{"formula": "diamond cubic Si", "sg": "Fd-3m", "case": "interstitial C, in its lowest form at each charge", "xc": "r²SCAN", "relaxation volume in charge state 0 [Å3]": 7.9, "minimum dE_f/dε over defect orientations for biaxial tensile strain in the (001) plane, charge state 0 [meV/%]": -150, "maximum dE_f/dε over defect orientations for biaxial tensile strain in the (001) plane, charge state 0 [meV/%]": 119, "strain sensitivity of the defect formation energy under [110] uniaxial tensile stress, signed minimum over orientations (q = 0) [meV/%]": -70, "strain sensitivity of the defect formation energy under [110] uniaxial tensile stress, signed maximum over orientations (q = 0) [meV/%]": 105}
{"formula": "corundum (alumina)", "case": "Si_i defect, lowest-energy state along the hop path", "xc": "r²SCAN", "remark": "not checked against measurements", "relaxation volume in charge state 0 [Å3]": 28.1}
{"formula": "silicon carbide (SiC)", "sg": "No. 186", "case": "one Te atom in place of Si at a (4,4) stacking fault (quadruple Shockley type) on the (0001) plane, 4H polytype, Zhdanov notation read towards the Si face, charge state 0", "xc": "r2SCAN (VASP)", "defect relaxation volume away from the fault, in the bulk-like region [Å3]": 11.1}
{"formula": "boron nitride (BN)", "sg": "No. 216", "case": "O_N–O_N complex, most stable configuration of each charge state", "xc": "DD-r2SCAN", "remark": "the pair may not be bound; not checked against measurements", "relaxation volume (charge state +2, electron reservoir at the VBM) [Å3]": 1.2, "relaxation volume for q = +2, E_F at the CBM [Å3]": 2.4, "lower bound over defect orientations of the formation energy change per unit tensile biaxial strain in the (001) plane, charge +2, Fermi level at VBM [meV/%]": -51, "max. slope of formation energy vs. (001) biaxial tensile strain across orientational variants of the defect, q = +2, E_F = VBM [meV/%]": -49, "minimum ∂E_form/∂ε over orientations, uniaxial tension along [110] with lateral relaxation, charge state +2, Fermi level at E_v [meV/%]": -31, "strain coefficient of the formation energy (tension positive) for uniaxial loading along [110] with free lateral relaxation, most positive over orientations, charge +2, Fermi level at E_V [meV/%]": -21}
{"formula": "θ-TaN", "sg": "P-6m2", "case": "Cu on Ta's site", "xc": "PBEsol", "remark": "not checked against measurements", "defect relaxation volume [Å3]": -1.6, "dE_f/dε for biaxial strain in the (001) plane, tension positive [meV/%]": -42, "dE_f/dε (uniaxial stress ∥ [100], tensile ε > 0) [meV/%]": -15}
{"formula": "sinoite (disilicon dinitride oxide)", "case": "O_N defect, most stable configuration of each charge state", "xc": "r²SCAN", "remark": "not checked against measurements", "relaxation volume (charge state -1, electron reservoir at the VBM) [Å3]": 2.4, "relaxation volume for q = -1, E_F at the CBM [Å3]": -8.2, "sensitivity of the defect formation energy to biaxial tensile strain in the (001) plane, charge state -1, electron chemical potential at the VBM [meV/%]": -137, "first derivative of the defect formation energy with respect to tensile strain, [100] uniaxial stress, q = -1, Fermi level pinned at the top of the valence band [meV/%]": -51}
{"formula": "tetragonal germanium dioxide", "case": "As_Ge defect, most stable configuration of each charge state", "xc": "DD-r2SCAN", "remark": "not checked against measurements", "relaxation volume (charge state +1, electron reservoir at the VBM) [Å3]": -0.9, "relaxation volume for q = +1, E_F at the CBM [Å3]": 7.5, "sensitivity of the defect formation energy to biaxial tensile strain in the (001) plane, charge state +1, electron chemical potential at the VBM [meV/%]": 9, "first derivative of the defect formation energy with respect to tensile strain, [100] uniaxial stress, q = +1, Fermi level pinned at the top of the valence band [meV/%]": 2}
{"formula": "monoclinic hafnium oxide", "sg": "No. 14", "case": "C_O–F_O complex, most stable configuration of each charge state", "xc": "DD-r2SCAN", "remark": "not checked against measurements", "relaxation volume (charge state -1, electron reservoir at the VBM) [Å3]": 8.8, "relaxation volume for q = -1, E_F at the CBM [Å3]": 7.6, "sensitivity of the defect formation energy to biaxial tensile strain in the (001) plane, charge state -1, electron chemical potential at the VBM [meV/%]": -119, "first derivative of the defect formation energy with respect to tensile strain, [100] uniaxial stress, q = -1, Fermi level pinned at the top of the valence band [meV/%]": -113}
{"formula": "tantalum disilicide (TaSi2)", "sg": "No. 180", "case": "Ge_Ta defect", "xc": "r²SCAN", "point-defect relaxation volume from a 243-site supercell calculation [Å3]": 4.9, "d_min(defect–Si) [Å]": 2.53, "off-center displacement of the Ge defect atom [Å]": 0.53, "Bader charge of the Ge defect atom [e]": -0.13}
{"formula": "nickel disilicide (NiSi2)", "sg": "No. 225", "case": "As_Si defect", "xc": "PBEsol", "remark": "not checked against measurements", "defect relaxation volume [Å3]": 5.1, "dE_f/dε for biaxial strain in the (001) plane, tension positive [meV/%]": -29, "dE_f/dε (uniaxial stress ∥ [100], tensile ε > 0) [meV/%]": -9}
{"formula": "wurtzite zinc oxide", "case": "Na_Zn–v_Zn complex, lowest-energy state along the hop path", "xc": "HSE06", "remark": "the pair may not be bound; a rival form or path lies close; not checked against measurements", "relaxation volume (charge state -3, electron reservoir at the VBM) [Å3]": 9.1, "relaxation volume for q = -3, E_F at the CBM [Å3]": 1.3}
{"formula": "niobium (Nb)", "sg": "No. 229", "case": "O_i defect, lowest-energy state along the hop path", "xc": "PBEsol", "remark": "this method missed its lab check", "defect relaxation volume [Å3]": 7.7}
{"formula": "cubic diamond (carbon)", "case": "F_C defect, most stable configuration of each charge state", "xc": "DD-r2SCAN", "relaxation volume in charge state 0 [Å3]": 7.0, "biaxial strain coefficient of the formation energy, (001) plane, tensile strain positive, charge state q = 0 [meV/%]": -365, "strain sensitivity of the defect formation energy under [110] uniaxial tensile stress, signed minimum over orientations (q = 0) [meV/%]": -211, "strain sensitivity of the defect formation energy under [110] uniaxial tensile stress, signed maximum over orientations (q = 0) [meV/%]": -150}
{"formula": "B1 magnesium oxide", "case": "S_O defect, most stable configuration of each charge state", "xc": "DD-r2SCAN", "remark": "not checked against measurements", "relaxation volume (charge state +1, electron reservoir at the VBM) [Å3]": 15.9, "relaxation volume for q = +1, E_F at the CBM [Å3]": 26.3}
{"formula": "monoclinic zirconia", "case": "Re_Zr defect, most stable configuration of each charge state", "xc": "HSE06", "remark": "not checked against measurements", "relaxation volume (charge state +2, electron reservoir at the VBM) [Å3]": -5.1, "relaxation volume for q = +2, E_F at the CBM [Å3]": -6.3}
{"formula": "FeSi-type cobalt monosilicide", "case": "Al_Si defect", "xc": "PBEsol", "remark": "not checked against measurements", "defect relaxation volume [Å3]": 2.2, "dE_f/dε for biaxial strain in the (001) plane, tension positive [meV/%]": -40, "dE_f/dε (uniaxial stress ∥ [100], tensile ε > 0) [meV/%]": -15}
{"formula": "TiSi2", "sg": "Fddd", "case": "P trapped at a vacancy of Si, P next to 5 Ti and 9 Si", "xc": "r²SCAN", "remark": "rough, from a coarse k-mesh", "defect relaxation volume [Å3]": -1.7}
{"formula": "monoclinic gallium oxide", "case": "Mn_Ga defect, most stable configuration of each charge state", "xc": "r²SCAN", "remark": "not checked against measurements", "relaxation volume (charge state +1, electron reservoir at the VBM) [Å3]": -2.9, "relaxation volume for q = +1, E_F at the CBM [Å3]": 4.4}
{"formula": "zircon-type ZrSiO4", "case": "v_O defect, most stable configuration of each charge state", "xc": "r²SCAN", "remark": "not checked against measurements", "relaxation volume (charge state -1, electron reservoir at the VBM) [Å3]": -0.1, "relaxation volume for q = -1, E_F at the CBM [Å3]": -4.5}
{"formula": "wurtzite aluminum nitride", "case": "Ta_i defect, lowest-energy state along the hop path", "xc": "PBEsol", "remark": "not checked against measurements", "relaxation volume (charge state +2, electron reservoir at the VBM) [Å3]": 20.4, "relaxation volume for q = +2, E_F at the CBM [Å3]": 33.6}
{"formula": "hcp ruthenium", "case": "Cu_Ru defect", "xc": "PBEsol", "remark": "this method missed its lab check", "defect relaxation volume [Å3]": -1.2, "dE_f/dε for biaxial strain in the (001) plane, tension positive [meV/%]": 49, "dE_f/dε (uniaxial stress ∥ [100], tensile ε > 0) [meV/%]": 18}
{"formula": "bixbyite In2O3", "sg": "Ia-3", "case": "Zn on In's site next to a vacancy of In, in the lowest form on its migration path", "xc": "PBEsol", "remark": "the pair may not be bound; a rival form or path lies close; not checked against measurements", "relaxation volume (charge state -4, electron reservoir at the VBM) [Å3]": 6.6, "relaxation volume for q = -4, E_F at the CBM [Å3]": -14.6}
{"formula": "copper (Cu)", "sg": "No. 225", "case": "Ti_Cu defect", "xc": "PBEsol", "remark": "this method missed its lab check", "defect relaxation volume [Å3]": 4.8, "dE_f/dε for biaxial strain in the (111) plane, tension positive [meV/%]": -65, "dE_f/dε (uniaxial stress ∥ [100], tensile ε > 0) [meV/%]": -9}
{"formula": "osmium (Os)", "sg": "No. 194", "case": "bound vacancy–oxygen pair, O adjacent to 3 Os", "xc": "r²SCAN", "remark": "rough, from a coarse k-mesh", "defect relaxation volume [Å3]": 0.0}